Calculated properties

crystal	space group	system	theory	remark	result
Ru(0001), with a quarter layer of O in hcp hollows (2×2)	-	band of the Pt-C stretch of CH3 bonded to Pt (one mode per cell) at the reacting site after the step Pt(MeCp)Me3 → Pt(MeCp)Me2* + Me*, 1.0 nm² cell	r2SCAN+rVV10	such values missed their lab check in r2SCAN+rVV10; the product may have lower forms	harmonic frequency 534 cm⁻¹; harmonic wavenumber with deuterium substituted for hydrogen 491 cm⁻¹
amorphous Ga-Zn oxide (Ga:Zn = 1:5)	-	O atom (bonded to 2 Ga and 1 Zn; 3.02 Å from the defect) at an O vacancy (charge 0; the missing O was bonded to 2 Ga and 1 Zn; nearest metals Ga at 1.6 Å, Ga at 1.8 Å, Zn at 2.5 Å, Zn at 3.0 Å and Zn at 3.4 Å)	r²SCAN	not checked against measurements; a learned potential made the glass; with the core hole its sign may differ	ΔEB(O 1s, initial state) with respect to the pristine-film O average -0.42 eV; initial-state O 1s core-level binding energy shift relative to the same atom in the defect-free structure -0.24 eV
bixbyite Sc2O3	-	F-for-O substitution next to a N-for-O substitution, charge 0, C1 symmetry, atom: the defect's F, with 4 Sc as neighbours	r²SCAN	-	on-site force constant along the stiffest axis (all other atoms fixed) 11.0 eV/Å²; second-largest eigenvalue of the single-atom Hessian (all other atoms frozen) 5.76 eV/Å²; lowest eigenvalue of the single-atom Hessian (all other atoms frozen) 4.02 eV/Å²
gaseous SiI(OMe)3	-	name: iodotrimethoxysilane	G0W0@ωB97X-D3(BJ)//ωB97X-D3(BJ)	-	binding energy of occupied level 1, counted from the highest, with levels of like energy grouped 9.8 eV; binding energy of occupied level 2, counted from the highest, with levels of like energy grouped 10.8 eV; binding energy of occupied level 3, counted from the highest, with levels of like energy grouped 11.5 eV; binding energy of occupied level 4, counted from the highest, with levels of like energy grouped 11.9 eV; binding energy of occupied level 5, counted from the highest, with levels of like energy grouped 12.2 eV; binding energy of occupied level 6, counted from the highest, with levels of like energy grouped 13.4 eV
exchange reaction ReCl5(g) + SiH(CH3)3(g) → ReHCl4(g) + SiCl(CH3)3(g)	-	-	transition-state theory with Eckart tunneling on ωB97M-V//ωB97X-D3(BJ)	not checked against measurements; strong spin-orbit coupling is left out	log10(k∞/k_coll) at 100 °C -6.4; log10(k∞/k_coll) at 200 °C -6.2; log10(k∞/k_coll) at 300 °C -6.1; log10(k∞/k_coll) at 400 °C -6.0
P on Si's site near the interface of SiO2 on Si0.75Ge0.25(001) strained to Si	-	3.5 Å into the Si0.75Ge0.25 from interface 1	r²SCAN	one site in one model; shallow levels aren't counted	charge state stable throughout the band gap of Si0.75Ge0.25 1 e
monoclinic Ga2O3	-	Zn-for-Ga substitution next to a Zr-for-Ga substitution, charge +1, spin 1/2, on the Ga site with 4 O at a mean 1.84 Å and the Ga site with 6 O at a mean 2.00 Å, about C1 symmetry, nucleus: O with 2 Ga at 1.90 to 2.02 Å and 1 Zn at 1.98 Å, with the most spin	PBEsol on HSE06 geometries	-	¹⁷O A_iso -38.5 MHz; anisotropic ¹⁷O hyperfine coupling constant b (A∥ = a + 2b) -77.5 MHz; ¹⁷O quadrupole coupling constant -4.56 MHz; local spin population from Voronoi analysis 0.501 electrons
gaseous ScCl3(CO)	-	name: carbonyltrichloroscandium	binary-encounter-Bethe (BEB) theory on G0W0 levels//ωB97X-D3(BJ)	not checked against measurements	maximum total electron-impact ionization cross section 16.3 Å²; electron energy at the peak of the ionisation cross section 72 eV
Ni(iPr-amd)2* → Ni(CH3CH(CH3)NC(CH3)NC(CH3)CH3)(iPr-amd)* + H* on Al/Ni-terminated NiAl(110) precovered with 4.9 C2H5 per nm²	-	1.64 nm² cell, iPr-amd: N,N'-diisopropylacetamidinate	rev-vdW-DF2	this method missed its lab check on clean surfaces' barriers; the barrier may be too high, as the path starts above the reactants' lowest state; the clean surface was searched harder than the layer; it binds differently on the clean surface	change in apparent activation energy relative to the clean surface, both measured from the gas phase 1.63 eV
the aqueous cleavage of the Si-Sb bond of SiF3-SbH2 (a cluster model of antimony-doped silicon) by HF2⁻	-	3 further explicit waters, etchant at 1 mol/L, associative path	LC-ωPBE-D3(BJ)/SMD//B3LYP-D4	this method missed its lab check	relative Gibbs energy of TS4 (hydrogen transfer, 25 °C, separated reactants taken as zero) -2.5 kJ mol⁻¹; free energy of the product complex with respect to the isolated reactants at 25 °C -112.9 kJ mol⁻¹
amorphous In-Ga-Zn oxide (In:Ga:Zn = 1:1:2)	-	O atom (bonded to 4 Zn; 3.78 Å from the defect) at an O vacancy holding one H (charge +1; as H on metal; the missing O was bonded to 2 Ga and 1 Zn; nearest metals Ga at 1.8 Å, Zn at 2.2 Å, Ga at 2.9 Å, Zn at 3.1 Å and Zn at 3.2 Å)	r²SCAN	not checked against measurements; a learned potential made the glass; includes a lasting rearrangement of the glass; without the cell's charged background, about 0.2 eV higher per unit of positive charge; with the core hole its sign may differ	ΔEB(O 1s, initial state) with respect to the pristine-film O average -0.29 eV; initial-state O 1s core-level binding energy shift relative to the same atom in the defect-free structure -0.02 eV
gaseous GeCl3OC(CH3)(O)	-	-	ωB97X-D3(BJ)	-	electric dipole magnitude 2.49 D
zircon (ZrSiO4)	-	F-for-O substitution next to a Zr vacancy defect, charge 0, spin 1/2, about C1 symmetry, nucleus: Zr with 8 O at 2.13 to 2.28 Å, 4.16 Å from the atom with the most spin	r2SCAN on HSE06 geometries	this charge is never the stable one; the isotropic part is numerically unsure by about 3 MHz; the isotropic part lacks core polarization; in a test radical the isotropic part was over 25% off the all-electron value	⁹¹Zr isotropic hyperfine coupling constant 0.84 MHz
reaction [Ti(C6H4O2)2(H2O)2](aq) ⇌ [Ti(C6H4O2)2(OH)(H2O)]⁻(aq) + H⁺(aq)	-	ligand, in any protonation state: catecholate	PBE0-D3(BJ)/SMD//B3LYP-D4 with 12 explicit outer waters	the same calculation in ωB97M-V/SMD missed its lab check; the method's mean absolute error on like measurements is 2.2 log units	acid dissociation exponent at 25 °C 1.2
gaseous Ga(CH2tBu)Cl2	-	name: dichloro(neopentyl)gallium	G0W0@ωB97X-D3(BJ)//ωB97X-D3(BJ)	not checked against measurements	binding energy of occupied level 2, counted from the highest, with levels of like energy grouped 11.4 eV; binding energy of occupied level 3, counted from the highest, with levels of like energy grouped 11.6 eV; binding energy of occupied level 4, counted from the highest, with levels of like energy grouped 12.0 eV; binding energy of occupied level 5, counted from the highest, with levels of like energy grouped 12.0 eV; binding energy of occupied level 6, counted from the highest, with levels of like energy grouped 12.2 eV; binding energy of occupied level 7, counted from the highest, with levels of like energy grouped 12.5 eV
zinc-blende GaAs	F-43m	Zn on Ga's site next to interstitial H, charge 0	r²SCAN	-	mean Bader charge on 2 Ga atoms at 4.4 Å from the defect centre 0.66 e
WC	#187	P at an interstitial site, most stable site, P taken from P2 gas	PBEsol on rescaled r2SCAN geometries	not checked against measurements; the small cell strains the interstitial, raising its energy	E_sol (no ZPE) 4.72 eV; E_sol incl. r2SCAN ZPE 4.79 eV
cleavage of the Si–N bond of the silicon nitride cluster model Si(OH)3-NHSiH3 by HF in aqueous solution	-	2 further explicit waters, etchant at 1 mol/L, associative path	B3LYP-D4/C-PCM	this method missed its lab check; ωB97M-V's Si-N barriers are far below those from measured etch rates	Gibbs free energy increase at 25 °C between the two points that define the ωB97M-V barrier 56.7 kJ mol⁻¹
aqueous cleavage of the Si-Si bond of SiH(OSiH3)2-SiH3 (a cluster model of silicon's native oxide) by HF2⁻ with NH4⁺	-	3 further explicit waters, etchant at 1 mol/L, its parts already together, an alternative to the lowest path found, associative path	LC-ωPBE-D3(BJ)/SMD//B3LYP-D4	this method missed its lab check	effective activation Gibbs energy at 25 °C (maximum rise above the lowest preceding minimum, reactants included) 92.6 kJ mol⁻¹
α-cristobalite SiO2(101) with 4.9 single silanols per nm²	-	C atom (in C5H7NiO2; bonded to H and 2 C) of the adsorbed product of the step O-H* + Ni(acac)2 → O-Ni(acac)* + Hacac, coverage 0.61 per nm²	HSE06 ΔSCF on r2SCAN+rVV10 geometries	not checked against measurements; the product may have lower forms	core-level C 1s binding-energy shift (relative to C bonded to H and 2 C in gaseous Ni(acac)2) 0.54 eV
initially bare ZrN(100), after replacing 1.2 N per nm² by O	-	0.84 nm² cell	rev-vdW-DF2//r2SCAN+rVV10	-	electron work function 2.74 eV; work function change upon surface modification 0.01 eV
solution-phase equilibrium [Ru(C2HO4)(H2O)5]⁺ ⇄ [Ru(C2O4)(H2O)4] + H⁺ + H2O (solvent: water)	-	ligand, in any protonation state: oxalate	ωB97M-V/SMD//B3LYP-D4 with no outer waters and a literature proton hydration energy	this method missed its lab check; the method's mean absolute error on like measurements is 4.1 log units	acid dissociation exponent at 25 °C -3.0; standard Gibbs free energy of reaction at 25 °C -17.0 kJ mol⁻¹
second transition state in the aqueous cleavage of the Si-P bond of SiH2(OH)-PH2 (a cluster model of phosphorus-doped silicon) by F⁻ with NH4⁺	-	3 further explicit waters, etchant at 1 mol/L, its parts already together, associative path; at this point: Si-P breaks	B3LYP-D4/C-PCM	-	Si–P distance to the leaving group 3.090 Å; imaginary-mode frequency νi (magnitude) 105 cm⁻¹
H scission step AlH2(N(CH3)3)* → AlH(N(CH3)3)* + H* on the Al/Ru termination of RuAl(110)	-	-	r2SCAN+rVV10//rev-vdW-DF2	this method puts whole depositions too far uphill; the slab's lower magnetic state isn't used	energy of reaction with all species adsorbed separately -0.07 eV
an O vacancy with added F near the interface of monoclinic HfO2(001) on amorphous SiO2	-	0.6 Å into the amorphous SiO2 from interface 1	HISS	one site in one model; a metastable level in HSE06; includes a wider rearrangement of the stack; its depth differs with its charge; the same calculation in HSE06 missed its lab check	ε(0/-1) − E_VBM (monoclinic HfO2) 5.41 eV
Mg-Zr co-doped wurtzite Al0.75Sc0.25N with 8.33% Mg and 8.33% Zr on the cation sites	-	stress-free, one quasi-random Al28Sc12Zr4Mg4N48 cell, uniform polarization reversal through the layered hexagonal structure	GGA-PBEsol	the same calculation in r2SCAN+rVV10 missed its lab check; real films switch at far lower fields	forward intrinsic coercive field (maximum-slope estimate from the switching path) 5.9 MV/cm; intrinsic coercive field from max. dE/dP along the path, backward switching 4.9 MV/cm
non-crystalline In–Ga–Zn oxide with [In]:[Ga]:[Zn] = 5:1:3	-	In atom (with a share of the trapped electrons; neighbours O at 2.14, 2.26, 2.28, 2.34 and 2.39 Å; nearest metal In at 2.86 Å; 2.01 Å from the defect) at an O vacancy holding one H (charge -1; as H on metal; the missing O was bonded to 3 In and 1 Zn; nearest metals In at 2.0 Å, In at 2.0 Å, Zn at 2.3 Å, In at 2.5 Å and In at 3.7 Å)	HSE06 on r2SCAN geometries	such values missed their lab check, which had only other elements; a learned potential made the glass; it may ionize in a larger cell; metals trap two of the electrons, and in HSE06 such forms are almost never as stable as charge +1	QCC C_Q for In-115 -252 MHz; electric field gradient asymmetry parameter 0.36
the reaction SiH3CH3* → CH3* + SiH3* on Si-terminated TaSi2(10-12) precovered with 9.2 Cl per nm²	-	1.53 nm² cell	rev-vdW-DF2	not checked against measurements; the surface itself rearranges; the layer rearranges into a higher form than its reference, and a lower one may exist; the layer has a lower arrangement that the search missed; may include a further rebuilding of the surface; the layer is metastable	energy of reaction with all species adsorbed separately 1.25 eV
Hf diffusion along the Σ5(310)[001] STGB in fcc Cu	-	-	RPBE	the same calculation in r2SCAN missed its lab check	Em of the Hf–vacancy complex on Cu sites, ∥ [001] 1.26 eV; Em of the Hf–vacancy complex on Cu sites, ∥ [1-30] 1.32 eV
monoclinic ZrO2	-	Sc-for-Zr substitution next to a Ta-for-Zr substitution, charge +1, spin 1/2, about C1 symmetry, nucleus: Zr with 7 O at 2.06 to 2.23 Å, 2.2 Å from the atom with the most spin	DD-PBE0 on HSE06 geometries	the isotropic part lacks core polarization	⁹¹Zr anisotropic hyperfine coupling constant b (A∥ = a + 2b) 0.58 MHz
bare α-Al2O3(0001)	-	band of the rock of CH3 bonded to N (the 3rd highest in wavenumber of 4 such; one mode per cell) at the reacting site after the step SiMe2(NMe2)2 → SiMe2(NMe2)* + NMe2*, 1.4 nm² cell	r2SCAN+rVV10	not checked against measurements; other bonds also changed, which the equation doesn't show; the product may have lower forms	out-of-plane IR intensity per cell 1.7 km/mol
cubic Y2O3	Ia-3	Ge on Y's site next to interstitial H, charge 0, C1 symmetry, local vibrational mode: the 2nd highest of 3, a bend or wag of H across its bond to O	r²SCAN	-	harmonic frequency shift on replacing the defect's hydrogen with deuterium -241.1 cm⁻¹; H/D wavenumber ratio in the harmonic approximation on deuteration of the defect 1.370; ¹⁶O → ¹⁸O isotope shift of the harmonic frequency for an O atom 1.00 Å from the defect H atom -1.4 cm⁻¹